## SrNi2Al9 (P6/mmm)
DFT (r2SCAN) results
atomic volume: 17.5 Å³/atom